rhombohedral CuGePSe in R3m, biaxially strained by +0.75% in the (10-10) plane by GGA-PBEsol => near-Fermi-level density of states (DOS, window half-width ≈ 0.2 eV) 0.185 states/eV per atom, average v_F 4.094 10⁵ m/s, strain energy E_s 0.816 meV per atom, average in-plane stress (tensile positive) 0.887 GPa
trigonal Cs2LiVI6 in P-3m1, [0001] axis strained uniaxially by +3% by MS0 => near-Fermi-level density of states (DOS, window half-width ≈ 0.2 eV) 0.515 states/eV per atom, DOS spin polarization near E_F 99.97 %, maximum atom-resolved spin moment 2.025 μB
cubic uranium arsenide in Pm-3m by HSE => near-Fermi-level density of states (DOS, window half-width ≈ 0.2 eV) 0.499 states/eV per atom, DOS spin polarization near E_F 84.94 %, maximum atom-resolved spin moment 2.539 μB [lab value: UAs (NaCl type, Fm-3m): ordered moment 1.9 μB (for U, type I phase, 63-127 K)]
tetragonal RuPtNi2Ge2 in P4mm by r2SCAN+rVV10 => near-Fermi-level density of states (DOS, window half-width ≈ 0.2 eV) 0.782 states/eV per atom, DOS spin polarization near E_F -48.23 %, maximum atom-resolved spin moment 0.872 μB
hexagonal LaCo2Ga in P6_3/mmc by r²SCAN (remark: doubtful) => near-Fermi-level density of states (DOS, window half-width ≈ 0.2 eV) 0.692 states/eV per atom
rhombohedral Mg2Fe3Ge in R-3m by MS0 => near-Fermi-level density of states (DOS, window half-width ≈ 0.2 eV) 0.607 states/eV per atom, DOS spin polarization near E_F -46.45 %, maximum atom-resolved spin moment 2.099 μB
trigonal Mn2Rh3Sb in P-3m1, biaxially strained by -3% in the (0001) plane by GGA-PBEsol => near-Fermi-level density of states (DOS, window half-width ≈ 0.2 eV) 0.579 states/eV per atom, DOS spin polarization near E_F -6.89 %, maximum atom-resolved spin moment 3.677 μB, magnetocrystalline anisotropy energy (positive for an easy axis) 0.099 meV per atom, magnetocrystalline anisotropy energy density (positive for an easy axis) 1.121 MJ/m³, m_L (most magnetic element) 0.022 μB
cubic Fe4Ti3Si in Im-3m by LDA => near-Fermi-level density of states (DOS, window half-width ≈ 0.2 eV) 0.215 states/eV per atom
hexagonal WNb2S6 in P-6m2 by LDA => near-Fermi-level density of states (DOS, window half-width ≈ 0.2 eV) 0.588 states/eV per atom
cubic Tl4MoS4 in P-43m by r²SCAN => near-Fermi-level density of states (DOS, window half-width ≈ 0.2 eV) 0.100 states/eV per atom, DOS spin polarization near E_F 52.31 %
tetragonal Ni4Ag3 in I4/mmm by BEEF-vdW => near-Fermi-level density of states (DOS, window half-width ≈ 0.2 eV) 1.212 states/eV per atom, DOS spin polarization near E_F -69.48 %, maximum atom-resolved spin moment 0.556 μB
monoclinic Pd7Sn3 in C2/m by GGA-PBEsol => near-Fermi-level density of states (DOS, window half-width ≈ 0.2 eV) 0.384 states/eV per atom, G_VRH 43.05 GPa, VRH-averaged elastic modulus E 118.7 GPa, Poisson's ratio (Voigt–Reuss–Hill average) 0.379, longitudinal wave speed c_L in a polycrystal 4.408 km s⁻¹, polycrystalline shear wave velocity 1.949 km s⁻¹
tetragonal Ti3Co5Al2 in P4/mmm by AM05 => near-Fermi-level density of states (DOS, window half-width ≈ 0.2 eV) 0.822 states/eV per atom, DOS spin polarization near E_F 11.36 %, maximum atom-resolved spin moment 0.858 μB
tetragonal HgCu8 in I4/mmm by r2SCAN+SOC => near-Fermi-level density of states (DOS, window half-width ≈ 0.2 eV) 0.289 states/eV per atom
Ni6ZnIn in P-6m2, no spin by WC => near-Fermi-level density of states (DOS, window half-width ≈ 0.2 eV) 1.632 states/eV per atom
orthorhombic TiWPt2Al4 in Pmm2, biaxially strained by -2% in the (001) plane by r²SCAN => near-Fermi-level density of states (DOS, window half-width ≈ 0.2 eV) 0.459 states/eV per atom, strain energy E_s 12.04 meV per atom, average in-plane stress (tensile positive) -6.586 GPa
tetragonal Hf2Ta5 in I4/mmm by r²SCAN => near-Fermi-level density of states (DOS, window half-width ≈ 0.2 eV) 1.410 states/eV per atom
tetragonal Pd5ZnBi in P4/mmm, biaxially strained by +1% in the (001) plane by r²SCAN (remark: doubtful) => near-Fermi-level density of states (DOS, window half-width ≈ 0.2 eV) 0.549 states/eV per atom
monoclinic InAuAs2 in C2/m, biaxially strained by -1.6% in the (001) plane by r²SCAN => near-Fermi-level density of states (DOS, window half-width ≈ 0.2 eV) 0.233 states/eV per atom, average v_F 8.980 10⁵ m/s, strain energy E_s 4.402 meV per atom, average in-plane stress (tensile positive) -1.745 GPa
orthorhombic Hf2NbAl in Cmcm, [001] axis strained uniaxially by -3% by TASK => near-Fermi-level density of states (DOS, window half-width ≈ 0.2 eV) 0.705 states/eV per atom
tetragonal VCr5Sn2 in P-4m2 by TM => near-Fermi-level density of states (DOS, window half-width ≈ 0.2 eV) 0.883 states/eV per atom
orthorhombic Ni2Co7 in Immm by r2SCAN+rVV10 => near-Fermi-level density of states (DOS, window half-width ≈ 0.2 eV) 0.811 states/eV per atom, DOS spin polarization near E_F -67.62 %, maximum atom-resolved spin moment 1.971 μB
tetragonal Cr3Mn4 in I4/mmm by GGA-PBEsol => near-Fermi-level density of states (DOS, window half-width ≈ 0.2 eV) 1.330 states/eV per atom
tetragonal Sc4CSb2 in I4/mmm by GGA-PBEsol => near-Fermi-level density of states (DOS, window half-width ≈ 0.2 eV) 0.892 states/eV per atom, G_VRH 44.43 GPa, VRH-averaged elastic modulus E 113.7 GPa, C11 183.8 GPa, C12 27.62 GPa, C13 39.80 GPa
monoclinic Ag2Li2MoO4 in C2/m by N12 => near-Fermi-level density of states (DOS, window half-width ≈ 0.2 eV) 0.123 states/eV per atom
MnFePtNi in P4mm, at 6 GPa by rSCAN (remark: not the ground state) => near-Fermi-level density of states (DOS, window half-width ≈ 0.2 eV) 0.773 states/eV per atom, average v_F 3.011 10⁵ m/s, DOS spin polarization near E_F -65.17 %, maximum atom-resolved spin moment 3.788 μB
orthorhombic Sr2Cr2O5 in Pmmm, antiferromagnetic order between adjacent (001) planes by GGA-PBEsol (remark: doubtful) => near-Fermi-level density of states (DOS, window half-width ≈ 0.2 eV) 0.484 states/eV per atom, DOS spin polarization near E_F -36.82 %, maximum atom-resolved spin moment 2.030 μB
orthorhombic Au4InSb3 in Cmmm, +1.5% biaxial strain parallel to (010), zero out-of-plane strain by GGA-PBEsol => near-Fermi-level density of states (DOS, window half-width ≈ 0.2 eV) 0.455 states/eV per atom, strain energy E_s 6.806 meV per atom, average in-plane stress (tensile positive) 3.050 GPa
orthorhombic LaZn2GeO in Cmcm by GGA-PBEsol (remark: doubtful: it relaxed to a cell whose proportions differ from the given one's by over 8%) => near-Fermi-level density of states (DOS, window half-width ≈ 0.2 eV) 0.401 states/eV per atom
tetragonal CaAgSe2 in P4/mmm by WC => near-Fermi-level density of states (DOS, window half-width ≈ 0.2 eV) 0.362 states/eV per atom, average v_F 6.275 10⁵ m/s, G_VRH 21.78 GPa, VRH-averaged elastic modulus E 58.77 GPa, C11 103.4 GPa, C12 70.58 GPa
tetragonal ScNbRuIn in P4mm, [100] axis strained uniaxially by +1.6% by GGA-PBEsol => near-Fermi-level density of states (DOS, window half-width ≈ 0.2 eV) 0.790 states/eV per atom, average v_F 2.466 10⁵ m/s, strain energy E_s 2.877 meV per atom, stress along the uniaxial loading direction (positive for tension) 3.059 GPa
hexagonal La6InSn2 in P-62m by LDA (VWN) => near-Fermi-level density of states (DOS, window half-width ≈ 0.2 eV) 1.488 states/eV per atom